r2SCAN run on LaMoO4F (C2/m) finished: enthalpy of formation = -3.04 eV atom⁻¹
r²SCAN+rVV10 run on ScUCl6 (C2/m) finished: enthalpy of formation = -2.34 eV atom⁻¹
r2SCAN run on Sr2MgAu7 (P-4m2) finished: enthalpy of formation = -0.57 eV atom⁻¹
r²SCAN+rVV10 run on Na3YI6 (C2) finished: enthalpy of formation = -1.52 eV atom⁻¹
r2SCAN run on Ni5Si2 (C2/c) finished: enthalpy of formation = -0.39 eV atom⁻¹; vs observed: Ni5Si2 (P321): formation enthalpy = -302 kJ/mol (298 K)
r2SCAN run on LiSr2Pt4Ge3 (P-4m2) finished: enthalpy of formation = -0.87 eV atom⁻¹
r2SCAN run on Zr8Ru3Zn (P4/mmm) finished: enthalpy of formation = -0.39 eV atom⁻¹
r2SCAN run on Zr6MoRh5 (Cmmm) finished: enthalpy of formation = -0.72 eV atom⁻¹
r²SCAN+rVV10 run on C2H6CsF2Ga (C2/c) finished: enthalpy of formation = -0.97 eV atom⁻¹
r2SCAN run on Ti5Ta5Ge6 (Amm2) finished: enthalpy of formation = -0.57 eV atom⁻¹
r2SCAN run on TaNb2Ru5B2 (P4/mbm) finished: enthalpy of formation = -0.55 eV atom⁻¹
r²SCAN+rVV10 run on BaLa2O2 (I4/mmm) finished: enthalpy of formation = -2.44 eV atom⁻¹
r2SCAN run on La2Fe3Si5 (Ibam) finished: enthalpy of formation = -0.47 eV atom⁻¹
r2SCAN run on Ba5SrIn3 (P63/mcm) finished: enthalpy of formation = -0.40 eV atom⁻¹
r2SCAN run on NiCu2Au (I-4m2) finished: enthalpy of formation = 0.03 eV atom⁻¹
r2SCAN run on Y2Zn2Ge3 (Cmcm) finished: enthalpy of formation = -0.55 eV atom⁻¹
r2SCAN run on Cr2RuC (R3m) finished: enthalpy of formation = 0.07 eV atom⁻¹
r²SCAN+rVV10 run on Pr10C4Br15 (P-1) finished: enthalpy of formation = -1.73 eV atom⁻¹
r²SCAN+U run on FeB2O4 (P-1) finished: enthalpy of formation = -2.33 eV atom⁻¹
r2SCAN run on Ba3YBi2O9 (P-3m1) finished: enthalpy of formation = -2.42 eV atom⁻¹
r2SCAN run on TaMoGaC (P-3m1) finished: enthalpy of formation = -0.35 eV atom⁻¹
r²SCAN+rVV10 run on BiMnSe2Cl (C2/m) finished: enthalpy of formation = -0.89 eV atom⁻¹
r²SCAN+U+rVV10 run on MnWO4 (C2/c) finished: enthalpy of formation = -2.19 eV atom⁻¹; vs observed: MnWO4 (monoclinic, P2/c): formation enthalpy = -1305 kJ/mol (298 K)
r2SCAN run on CoNi2Zn (Cmmm) finished: enthalpy of formation = -0.07 eV atom⁻¹
r2SCAN run on CeAu2Si2 (I4/mmm) finished: enthalpy of formation = -0.64 eV atom⁻¹
r2SCAN run on CaYPt2 (Amm2) finished: enthalpy of formation = -1.15 eV atom⁻¹
r²SCAN+rVV10 run on In2Sn5Bi2 (C2/m) finished: enthalpy of formation = 0.14 eV atom⁻¹
r²SCAN+rVV10 run on K2C4O2S2·2H2O (P21/c) finished: enthalpy of formation = -0.83 eV atom⁻¹
r2SCAN run on TaNbSi4 (C2/m) finished: enthalpy of formation = -0.40 eV atom⁻¹
r2SCAN run on NiAsP (Pmn2_1) finished: enthalpy of formation = -0.34 eV atom⁻¹
r2SCAN run on Bi2Mo2O7(TeO3)2 (P-1) finished: enthalpy of formation = -1.61 eV atom⁻¹
r²SCAN+rVV10 run on C8H12FeKN8 (C2/c) finished: enthalpy of formation = -0.09 eV atom⁻¹